DFT results

In6AsO12 [R-3] by r2SCAN => mean Bader basin volume V_Bader of In 11.7 Å^3, mean Bader basin volume V_Bader of As 6.0 Å^3, mean Bader basin volume V_Bader of O 12.6 Å^3
Y8SiSe4S3 [R-3m] by r2SCAN => mean Bader basin volume V_Bader of Y 15.8 Å^3, mean Bader basin volume V_Bader of Si 32.4 Å^3, mean Bader basin volume V_Bader of Se 31.8 Å^3, mean Bader basin volume V_Bader of S 27.7 Å^3
B19 PtV by r2SCAN => mean Bader basin volume V_Bader of V 9.7 Å^3, mean Bader basin volume V_Bader of Pt 19.0 Å^3
Mg2Pd5Au [I4/mmm] by r2SCAN => mean Bader basin volume V_Bader of Mg 5.4 Å^3, mean Bader basin volume V_Bader of Pd 18.6 Å^3, mean Bader basin volume V_Bader of Au 20.5 Å^3
Hf6Rh7Ga16 [Fm-3m] by r2SCAN => mean Bader basin volume V_Bader of Hf 15.2 Å^3, mean Bader basin volume V_Bader of Rh 19.1 Å^3, mean Bader basin volume V_Bader of Ga 14.7 Å^3
GaAuSb [P-1, #2] by r2SCAN => mean Bader basin volume V_Bader of Au 23.9 Å^3, mean Bader basin volume V_Bader of Ga 17.9 Å^3, mean Bader basin volume V_Bader of Sb 26.2 Å^3
RbIBr4 [C2/c, #15] by r2SCAN+rVV10 => mean Bader basin volume V_Bader of Rb 29.7 Å^3, mean Bader basin volume V_Bader of I 30.6 Å^3, mean Bader basin volume V_Bader of Br 38.0 Å^3
C4H3BrClN3 [P21/c, #14] by r2SCAN+rVV10 => mean Bader basin volume V_Bader of C 8.1 Å^3, mean Bader basin volume V_Bader of H 3.8 Å^3, mean Bader basin volume V_Bader of N 15.8 Å^3, mean Bader basin volume V_Bader of Br 34.4 Å^3, mean Bader basin volume V_Bader of Cl 29.3 Å^3
NbOF3 (niobium oxytrifluoride) [P212121, #19] by r2SCAN => mean Bader basin volume V_Bader of Nb 9.0 Å^3, mean Bader basin volume V_Bader of O 14.7 Å^3, mean Bader basin volume V_Bader of F 14.3 Å^3
BaTa2O6 (barium metatantalate) [P4/mmm, #123] by r2SCAN => mean Bader basin volume V_Bader of Ba 19.7 Å^3, mean Bader basin volume V_Bader of Ta 9.2 Å^3, mean Bader basin volume V_Bader of O 14.3 Å^3
LiTh2P3O12 [Cc, #9] by r2SCAN => mean Bader basin volume V_Bader of Li 4.0 Å^3, mean Bader basin volume V_Bader of Th 16.8 Å^3, mean Bader basin volume V_Bader of P 2.8 Å^3, mean Bader basin volume V_Bader of O 15.4 Å^3
Mg3PdAg2 [P-3m1] by r2SCAN => mean Bader basin volume V_Bader of Mg 6.0 Å^3, mean Bader basin volume V_Bader of Pd 29.5 Å^3, mean Bader basin volume V_Bader of Ag 27.9 Å^3